Computed values

| compound | functional | result |
|---|---|---|
| pathway for Si(SiH3)2 insertion into the H3Si-SiH3 bond | CCSD(T) (PySCF, basis: cc-pV(T+d)Z) | ΔEST of the inserting species 39.08 kJ/mol |
| Σ3 (112) twin boundary in molybdenum with oxygen replacing the host atom at the spacious site | DFT (r2SCAN) | segregation energy normalized by the number of defects -1.76 eV; grain-boundary energy γGB -1.64 J/m^2; excess volume 0.591 Å |